{"formula": "HgMn3Cl8", "sg": "R-3m", "xc": "r2SCAN+U+rVV10", "average atomic basin volume of mercury from Bader analysis [Å^3]": 19.2, "average atomic basin volume of manganese from Bader analysis [Å^3]": 11.4, "average atomic basin volume of chlorine from Bader analysis [Å^3]": 28.5}
{"formula": "BiAs3S6", "sg": "P21/m", "xc": "r2SCAN+rVV10", "average atomic basin volume of bismuth from Bader analysis [Å^3]": 21.3, "average atomic basin volume of arsenic from Bader analysis [Å^3]": 17.2, "average atomic basin volume of sulfur from Bader analysis [Å^3]": 25.7}
{"formula": "Ag3TeSe", "sg": "R32", "xc": "r2SCAN meta-GGA", "electronic density of states N(E_F) with SO coupling [per eV per atom]": 0.17}
{"formula": "Sc3Te2S2", "sg": "C2/m", "xc": "r2SCAN meta-GGA", "optical reflectivity R at 450 nm [%]": 31, "optical reflectivity R at 550 nm [%]": 31, "optical reflectivity R at 633 nm [%]": 30, "optical reflectivity R at 650 nm [%]": 30}
{"formula": "SrAg2Ta2O7", "sg": "Immm", "xc": "r2SCAN meta-GGA", "theoretical min. direct gap (incl. SOC) [eV]": 1.56}
{"formula": "Mg3Pd12In", "sg": "P4/mmm", "xc": "r2SCAN meta-GGA", "principal component of the electric field gradient at the indium site [×10²¹ V/m²]": -0.41, "(V_xx − V_yy)/V_zz at the In site": 0.00, "modulus of the indium nuclear quadrupole coupling e²Qq/h [MHz]": 7.70, "In NQR frequency ν_NQR (highest line) [MHz]": 1.28}
{"formula": "Li4ZnH6", "sg": "Cc", "xc": "r2SCAN meta-GGA", "avg. Bader charge (Li) [e]": 0.88, "avg. Bader charge (Zn) [e]": 0.53, "avg. Bader charge (H) [e]": -0.68}
{"formula": "Sr3Cr2ZrO9", "sg": "C2", "xc": "r2SCAN+U", "modulus of the zirconium nuclear quadrupole coupling e²Qq/h [MHz]": 7.80, "Zr NQR frequency ν_NQR (highest line) [MHz]": 2.07}
{"formula": "MnNpBr6", "sg": "R-3", "xc": "r2SCAN+U", "centre of gravity of the occupied Br 4p states with respect to the top of the valence band [eV]": -1.60}
{"formula": "Mg3(BO3)F3", "sg": "P63/m", "xc": "HSE06 hybrid DFT", "theoretical smallest direct gap [eV]": 7.61, "theoretical SOC-corrected band gap [eV]": 7.59}
{"formula": "GeN4H10F6", "sg": "P21/c", "xc": "r2SCAN+rVV10 shifted to the HSE06 gap", "n(0)": 1.49, "optical dielectric constant": 2.22, "n(589 nm)": 1.50, "long-wavelength birefringence": 0.008, "birefringence at 589 nm": 0.009, "V_d": 98, "lab value": "GeN4H10F6 (phase not stated): refractive index 1.452 (at 589 nm, least principal value)"}
{"formula": "SrSnGe2S6", "sg": "C2/c", "xc": "r2SCAN+rVV10", "conduction-band effective mass at 23° from [10−1] [m_0]": 0.47, "electron m* (∥ b) [m_0]": 1.3, "conduction-band effective mass at 12° from [101] [m_0]": 2.1}
{"formula": "PtBe", "sg": "Pm-3m", "xc": "r2SCAN meta-GGA", "occupation n_5d per Pt atom": 8.9, "occupied Pt 5d band center relative to the Fermi level [eV]": -4.84}
{"formula": "C20H15NS", "sg": "P21", "xc": "r2SCAN+rVV10", "volume per atom [Å³/atom]": 9.8}
{"formula": "MgPd3Au2", "sg": "P-62m", "xc": "r2SCAN meta-GGA", "L*": 80, "CIE 1976 a* coordinate": 1, "CIE 1976 b* coordinate": 1, "chroma C*": 2}
{"formula": "Ca3MgSe4", "sg": "P4/mmm", "xc": "r2SCAN+rVV10", "electron density-of-states effective mass [m_0]": 0.73, "N_c at 300 K [cm^-3]": 1.6e+19, "ΔE to next CB [eV]": 0.49, "effective mass (holes) [m_0]": 0.81, "density of states effective mass of holes [m_0]": 1.3, "valence band effective density of states N_v at 300 K [cm^-3]": 3.5e+19}